PBE predicts that Heusler TmNi₂Sn has a volume of 16.6 Å3/atom.